## Sn2GaMgBa [I-4m2]
HSE06 results
remark: without LO-TO splitting
top optical phonon: 221 cm⁻¹

## In3GaAs2Bi2 [Pmm2]
r²SCAN results
remark: without LO-TO splitting
top optical phonon: 210 cm⁻¹

## InRe [P6/mmm]
HSE06 results
remark: without LO-TO splitting
top optical phonon: 253 cm⁻¹

## PdZr2Sb3 [P-4m2]
HSE06 results
remark: without LO-TO splitting
top optical phonon: 197 cm⁻¹

## Zn3V [Cmcm]
GGA-PBEsol results
remark: without LO-TO splitting
top optical phonon: 263 cm⁻¹

## HfMoCu [P4/nmm]
r²SCAN results
remark: without LO-TO splitting
top optical phonon: 281 cm⁻¹

## CdRbSbBr3Cl3 [P1]
HSE06 results
remark: without LO-TO splitting
top optical phonon: 227 cm⁻¹

## ordered Be2Zr0.5Ti0.5 [Immm], (001) biaxial strain, ε = -1%
PET-MAD-S 1.6 (machine-learned potential) results
remark: without LO-TO splitting
top optical phonon: 607 cm⁻¹

## Mg2CdSTe2 [C222]
GGA-PBEsol results
remark: without LO-TO splitting
top optical phonon: 300 cm⁻¹

## SnPtBaGe2 [I4mm]
HSE06 results
remark: without LO-TO splitting
top optical phonon: 191 cm⁻¹

## AlIn5N3P3 [P3m1], +5.4% shear deformation between [0001] and [1-100]
PET-OMat-S (machine-learned potential) results
remark: without LO-TO splitting
top optical phonon: 665 cm⁻¹

## CuNiSr2Sb2 [P-6m2], (0001) biaxial strain, ε = +2.4%
HSE06 results
remark: without LO-TO splitting
top optical phonon: 174 cm⁻¹

## BiSeO [I4/mmm]
GGA-PBEsol results
remark: without LO-TO splitting
top optical phonon: 390 cm⁻¹

## V4WSc [F-43m]
optB88-vdW results
remark: without LO-TO splitting
top optical phonon: 326 cm⁻¹

## HgCdSSe [R3m]
GGA-PBEsol results
remark: without LO-TO splitting
top optical phonon: 257 cm⁻¹

## Rh2ZrSc [Fm-3m]
SevenNet-l3i5 (machine-learned potential) results
remark: without LO-TO splitting
top optical phonon: 218 cm⁻¹

## InHg2AgTe4 [I-42m]
GGA-PBEsol results
remark: without LO-TO splitting
top optical phonon: 161 cm⁻¹

## Cd2BaS3 [Immm], using the BaSr2S3 cell parameters
r²SCAN results
remark: without LO-TO splitting
top optical phonon: 217 cm⁻¹

## Zn3SnSe2Te2 [Amm2]
r²SCAN results
remark: without LO-TO splitting
top optical phonon: 216 cm⁻¹

## Ni2HfSi2 [I4/mmm]
HSE06 results
remark: without LO-TO splitting
top optical phonon: 501 cm⁻¹

## Al3PtCa [I4mm]
HSE06 results
remark: without LO-TO splitting
top optical phonon: 344 cm⁻¹

## SnMn2Te4 [Cmmm]
LDA results
remark: not the ground state; without LO-TO splitting
top optical phonon: 176 cm⁻¹

## CoTeI [Pmmn], +2.4% [100] uniaxial strain, lateral dimensions fixed
LDA results
remark: without LO-TO splitting
top optical phonon: 247 cm⁻¹

## CuTaTi [P4/nmm], under 9 GPa pressure
HSE06 results
remark: without LO-TO splitting
top optical phonon: 279 cm⁻¹